Calculations on a surface Al atom (bonded to 4 O; 2.4 Å below the adsorbate-free surface's top heavy atom) beside reacted ZnEt2 (split into C2H5Zn (on O) and C2H5 (on Al)) on bare amorphous Al2O3 (coverage 0.90 per nm²) with PBEsol ΔSCF on r2SCAN+rVV10 geometries (remark: its lab check passed, but had no case like this; one small patch, and a learned potential made the glass; its calibration, in a metal, may not carry over; other products may be lower) yield an Al 2p3/2 core-level binding energy (CLBE, from the surface's pre-adsorption vacuum level, aligned to one measured peak) of 80.11 eV.